Computed values

Crystal & System & Method & Result \\
\hline
gas-phase reaction AlBr3(NH2Me) → AlBr3 + MeNH2 & - & PBE0-D3(BJ) & Al-N bond length to the leaving ligand in the reactant 1.991 Å; total Wiberg-Mayer bond index to the leaving ligand 0.42; relaxed force constant of the cleaved bond, before cleavage 151 N/m; Bader charge of the leaving ligand in the reactant 0.03 e; D_e to unrelaxed fragments 212 kJ/mol \\
gas-phase reaction AlCl(NH2)2 → AlCl(NH2) + NH2 & - & PBE0-D3(BJ) & Al-N bond length to the leaving ligand in the reactant 1.757 Å; total Wiberg-Mayer bond index to the leaving ligand 0.90; relaxed force constant of the cleaved bond, before cleavage 410 N/m; Bader charge of the leaving ligand in the reactant -0.80 e; D_e to unrelaxed fragments 446 kJ/mol \\
gas-phase reaction AlMe2(NH2) → AlMe2 + NH2 & - & PBE0-D3(BJ) & Al-N bond length to the leaving ligand in the reactant 1.774 Å; total Wiberg-Mayer bond index to the leaving ligand 0.97; relaxed force constant of the cleaved bond, before cleavage 379 N/m; Bader charge of the leaving ligand in the reactant -0.82 e; D_e to unrelaxed fragments 459 kJ/mol \\
gas-phase reaction AlCl2(NHEt) → AlCl2 + NHEt & - & PBE0-D3(BJ) & Al-N bond length to the leaving ligand in the reactant 1.747 Å; total Wiberg-Mayer bond index to the leaving ligand 0.93; relaxed force constant of the cleaved bond, before cleavage 427 N/m; Bader charge of the leaving ligand in the reactant -0.77 e; D_e to unrelaxed fragments 417 kJ/mol \\
gas-phase reaction AlMe2(NSi2H6) → AlMe2 + NSi2H6 & NSi2H6: disilylamido & PBE0-D3(BJ) & Al-N bond length to the leaving ligand in the reactant 1.808 Å; total Wiberg-Mayer bond index to the leaving ligand 0.82; relaxed force constant of the cleaved bond, before cleavage 312 N/m; Bader charge of the leaving ligand in the reactant -0.83 e; D_e to unrelaxed fragments 487 kJ/mol \\
the gas-phase reaction AlH2(NHMe) → AlH2 + NHMe & - & PBE0-D3(BJ) & Al-N bond length to the leaving ligand in the reactant 1.767 Å; total Wiberg-Mayer bond index to the leaving ligand 1.01; relaxed force constant of the cleaved bond, before cleavage 394 N/m; Bader charge of the leaving ligand in the reactant -0.79 e; D_e to unrelaxed fragments 425 kJ/mol \\
gas-phase reaction Al(nacnac)3 → Al(nacnac)2 + nacnac & nacnac: N,N'-dimethyl-2,4-pentanediiminato & PBE0-D3(BJ) & Al-N bond length to the leaving ligand in the reactant 2.058 Å; total Wiberg-Mayer bond index to the leaving ligand 0.93; Bader charge of the leaving ligand in the reactant -0.84 e; D_e to unrelaxed fragments 517 kJ/mol \\
the gas-phase reaction AlH2(NEtMe) → AlH2 + NEtMe & - & PBE0-D3(BJ) & Al-N bond length to the leaving ligand in the reactant 1.771 Å; total Wiberg-Mayer bond index to the leaving ligand 0.99; relaxed force constant of the cleaved bond, before cleavage 388 N/m; Bader charge of the leaving ligand in the reactant -0.78 e; D_e to unrelaxed fragments 401 kJ/mol \\
the gas-phase reaction AlBr3(NHMe2) → AlBr3 + HNMe2 & - & PBE0-D3(BJ) & Al-N bond length to the leaving ligand in the reactant 1.998 Å; total Wiberg-Mayer bond index to the leaving ligand 0.42; relaxed force constant of the cleaved bond, before cleavage 148 N/m; Bader charge of the leaving ligand in the reactant 0.02 e; D_e to unrelaxed fragments 226 kJ/mol \\
gas-phase reaction AlMe3(NH2Me) → AlMe3 + MeNH2 & - & PBE0-D3(BJ) & Al-N bond length to the leaving ligand in the reactant 2.066 Å; total Wiberg-Mayer bond index to the leaving ligand 0.39; relaxed force constant of the cleaved bond, before cleavage 104 N/m; Bader charge of the leaving ligand in the reactant 0.02 e; D_e to unrelaxed fragments 140 kJ/mol \\
gas-phase reaction AlMe3(NMe3) → AlMe3 + NMe3 & - & PBE0-D3(BJ) & Al-N bond length to the leaving ligand in the reactant 2.093 Å; total Wiberg-Mayer bond index to the leaving ligand 0.38; relaxed force constant of the cleaved bond, before cleavage 97 N/m; Bader charge of the leaving ligand in the reactant 0.01 e; D_e to unrelaxed fragments 152 kJ/mol \\
gas-phase reaction AlMe2Cl(py) → AlMe2Cl + pyridine & py: pyridine & PBE0-D3(BJ) & Al-N bond length to the leaving ligand in the reactant 2.036 Å; total Wiberg-Mayer bond index to the leaving ligand 0.42; relaxed force constant of the cleaved bond, before cleavage 119 N/m; Bader charge of the leaving ligand in the reactant 0.01 e; D_e to unrelaxed fragments 163 kJ/mol \\